glassy Ga2O3, O atom (bonded to 3 Ga; 3.00 Å from the defect) at interstitial H (charge -1; as H on metal; nearest metals Ga at 1.5 Å, Ga at 2.5 Å, Ga at 2.8 Å, Ga at 3.2 Å and Ga at 3.4 Å) | LAK on r2SCAN geometries (remark: such values missed their lab check; a learned potential made the glass; usually not the lowest form at this charge) | quadrupole coupling C_Q of ¹⁷O: 3.14 MHz